Crystal  System  Theory  Remark  Segregation energy from the fifth atomic layer to the top atomic layer (a covered site) (negative if favourable) [eV]  Segregation energy from the fifth atomic layer to the top atomic layer (a threefold site) (negative if favourable) [eV]  Segregation energy from the fifth to the third atomic layer, negative if favorable [eV]
hydrogen-covered AlN(0001)  neutral Y atom on Al's site, H on three top atoms in four, 1.00 nm² cell  r2SCAN+rVV10  this method missed its lab check; includes a rearrangement of the surface  -2.82  -2.80  0.09